## rhombohedral MoS2, two-dimensional structure, 5 ML
LDA results
energy of cleavage: 0.38 J/m^2

## 2H-NbSe2 (space group P63/mmc), sheet, 3 layers
r²SCAN+D3(BJ) results
energy of cleavage: 0.48 J/m^2

## BiTeI (space group P63mc), sheet, 2 layers
PBE+D3(BJ) results
energy of cleavage: 0.32 J/m^2

## ordered SnS0.25Se0.5Te0.25 (space group Pm, #6), two-dimensional structure, 2 ML
rev-vdW-DF2 results
remark: doubtful
energy of cleavage: 0.48 J/m^2

## Ga3Te2Se (space group Cm), sheet, 2 layers
PBE+D3(BJ) results
energy of cleavage: 0.33 J/m^2

## 3R-MoTe2, two-dimensional structure, 3 ML
rev-vdW-DF2 results
energy of cleavage: 0.38 J/m^2

## ordered In0.5AlGa0.5Se3 (space group Cm, #8), two-dimensional structure, 1 ML
PBE+D3(BJ) results
energy of cleavage: 0.43 J/m^2

## Ge2SbInS5 (space group P3m1, #156), two-dimensional structure, 2 ML
rVV10 results
energy of cleavage: 0.40 J/m^2